Computed values

| crystal | symmetry | case | method | remark | result |
|---|---|---|---|---|---|
| AlN(10-10) slab with a single H adsorbed on every top-layer N and a single OH on every top-layer Al | - | band of the O-H stretch of OH bonded to Al (one mode per cell) at the reacting site after the step O-H* + MoO2Cl2 → O-MoO2Cl* + HCl, simulation cell of 0.9 nm² | r²SCAN+rVV10 | not checked against measurements; the product may have lower forms | infrared intensity (per cell, field normal to the surface) 19 km/mol |
| reaction HfF$_{4}$(g) + 2 Si$_{2}$H$_{6}$(g) → HfSi$_{2}$(s) + 2 SiF$_{2}$(g) + 6 H$_{2}$(g), per HfF$_{4}$ consumed | - | - | rev-vdW-DF2 | this method missed its lab check, putting depositions too far uphill | electronic reaction energy 1.85 eV; reaction free energy with each gas at 1 bar (200 °C) -1.05 eV; reaction free energy with each gas at 1 bar (300 °C) -1.60 eV; reaction free energy with each gas at 1 bar (400 °C) -2.15 eV |
| reaction in which aqueous H$_{2}$O$_{2}$ retains its O–O bond while splitting the Zr–N bond of a Zr(OH)$_{3}$-NHZr(OH)$_{3}$ cluster mimicking an oxidized zirconium nitride surface | - | 3 extra explicit H2O, [etchant] = 1 M, incoming ligand coordinates to the metal first | B3LYP-D4/C-PCM | this method missed its lab check; the metal has fewer neighbors than in many solids, so may react far more easily than its film; the metal may hold too few waters; ωB97M-V's barriers on metals are below measured ones; forms with a further bridge, which can be much lower, were left out | Gibbs energy rise at 25 °C (between the two points that set ωB97M-V's barrier) 43.4 kJ/mol |
| (101) surface of α-cristobalite SiO$_{2}$ with 4.9 F/nm² | - | ligand transfer F* + CH3OH → OCH3* + HF, which hands OCH3 to a top Si atom (originally bonded to 3 O and 1 F), cell area 1.63 nm² | transition-state theory on HSE06-D3(BJ)//r²SCAN+rVV10 | r2SCAN+rVV10 missed its lab check on barriers | log10 of the rate of crossing the barrier in s⁻¹ (from the gas at 1 Torr, per free site, 150 °C) -8.8; log10 of the rate of crossing the barrier in s⁻¹ (from the gas at 1 Torr, per free site, 250 °C) -6.9; log10 of the rate of crossing the barrier in s⁻¹ (from the gas at 1 Torr, per free site, 350 °C) -5.6; log10 of the rate constant of crossing the barrier in s⁻¹ (from the adsorbed state, 150 °C) -1.9; log10 of the rate constant of crossing the barrier in s⁻¹ (from the adsorbed state, 250 °C) 0.7; log10 of the rate constant of crossing the barrier in s⁻¹ (from the adsorbed state, 350 °C) 2.4 |
| m-HfO$_{2}$ | - | $\mathrm{Sr_{Hf}}$–$\mathrm{N_{O}}$, charge-state-specific ground-state geometry | DFT-r2SCAN | the supercell may bias an open shell's anisotropy; not checked against measurements | lowest principal value of the elastic dipole (positive if it expands the crystal) (charge +2, Fermi level at the valence band top) 11.2 eV; middle principal value of the elastic dipole (positive if it expands the crystal) (charge +2, Fermi level at the valence band top) 19.5 eV; highest principal value of the elastic dipole (positive if it expands the crystal) (charge +2, Fermi level at the valence band top) 21.9 eV |
| gaseous V(SiMe3)Cl3 | - | name: trichloro(trimethylsilyl)vanadium | ωB97M-V without VV10//ωB97X-D3(BJ) | not checked against measurements | mean static electronic polarizability 21.8 Å³ |
| beta-Si$_{3}$N$_{4}$ | #176 | $\mathrm{H_{i}}$–$\mathrm{Ge_{Si}}$, M$_{tot}$ = 1 μ_B at q = -2, M$_{tot}$ = 0 μ_B at q = -3, metastable state at q = -3 | DFT-HSE06 | it has rearranged away from the named sites; one charge is never the lowest (negative U); the pair isn't bound at some charges; such energies were too low in their lab check | vertical photoionization energy (electron release from charge -3) 1.13 eV; vertical emission energy if radiative (hole capture at charge -3) 4.64 eV |
| dissociation of adsorbed Ir(CH$_{2}$CHCH$_{2}$)$_{3}$ to adsorbed Ir(CH$_{2}$CHCH$_{2}$)$_{2}$ and CH$_{2}$CHCH$_{2}$ on the Ir(111) surface with NH preadsorbed at a coverage of 5.6 nm⁻² | - | A = 1.61 nm² | harmonic transition-state theory on rev-vdW-DF2 | this method missed its lab check on clean surfaces' barriers; the layer has a lower arrangement that the search missed; the search may have missed a lower arrangement of the layer; any barrier to entering the layer is left out; no saddle, and the path may rise further; may be too fast, as any rise to the separated fragments isn't counted | log10 of the reaction probability per collision from the gas (300 °C, if the layer doesn't block it) -5.1 |
| the transition state of the gas-phase protolysis SiH3N(CH3)2 + CH3C(O)OH → SiH3OC(CH3)(O) + HN(CH3)2 | - | singlet path | ωB97X-D3(BJ) | - | H-N distance (forming bond) 1.25 Å; H-N Mayer bond order (forming bond) 0.50 |
| zinc and hafnium co-doped AlN, hexagonal BN-like polymorph with planarity enforced, 16.7% and 16.7% of cation sites respectively | - | epitaxially strained to the (0001) plane of the wurtzite phase at +1% biaxial strain, single Al$_{32}$Zn$_{8}$Hf$_{8}$N$_{48}$ SQS | r²SCAN+rVV10 | - | effective coordination number of Al 3.6; mean bond length of Al 1.862 Å; effective coordination number of Zn 3.5; mean bond length of Zn 1.968 Å; effective coordination number of Hf 4.3; mean bond length of Hf 2.040 Å |
| β-Ga2O3 | C2/m | Li on Ga's site next to N on O's site, charge +2, at a 3-fold site of O and a 4-fold site of Ga, C1 symmetry, local vibrational mode: the highest of 3 | DFT-r2SCAN | its lab check passed, but had no case like this | harmonic wavenumber 1119 cm-1; harmonic wavenumber (80-site cell, one k-point) 1115 cm-1; harmonic wavenumber (¹⁵N in place of ¹⁴N at the defect's N) 1097 cm-1 |
| RhSi | Pnma | dissolved Ti, rich limits set by the pure elements or spontaneous vacancies, ignoring other compounds | RPBE on r²SCAN geometries | not checked against measurements | equilibrium activation energy of diffusion as an interstitial, from its most stable site (Rh-rich) 3.46 eV; equilibrium activation energy of diffusion as an interstitial, from its most stable site (Si-rich) 3.45 eV |